- cubic MgBe3Te4 (#215): r2SCAN volumetric mass density 4.597 g/cm³, average nearest-neighbor distance ⟨dNN⟩ 2.522 Å, a 5.876 Å, Be–neighbour distance averaged over the 4 closest atoms 2.497 Å, Mg–neighbour distance averaged over the 4 closest atoms 2.701 Å
- tetragonal Ba2Ca2As2O (#139), tellurium substituting for arsenic, substitution level 1/10: MACE-MPA-0 (machine-learned potential) ΔE_sub -0.45 eV
- Ga5Al3N8 (R3m): r2SCAN a 3.147 Å, lattice parameter c 61.70 Å
- Al2BP2As (I-4m2), (100) surface, 7.3 Å film: r2SCAN conduction band minimum below the vacuum level 4.74 eV
- (001)-oriented monoclinic MgSnGe2O6 surface (#15), d_slab = 5.4 Å: PBEsol computed Eg 3.10 eV
- orthorhombic MnAlF5 (#63), silicon substituting for aluminum, substitution level 1/6: r2SCAN a 3.595 Å, unit-cell parameter b 9.919 Å, lattice parameter c 9.487 Å, average bond length at the dopant site (6 nearest neighbors) 1.694 Å, per-atom volume change ΔV/V0 0.416 %
- Zr6AuSn2 (P31m), neutral Sn-on-Zr antisite (4-fold site), 27-atom cell, from the pure elements: PBEsol energy of formation 0.04 eV
- orthorhombic Zr2N2Te (#63): PBEsol average volume per atom 16.3 A^3/atom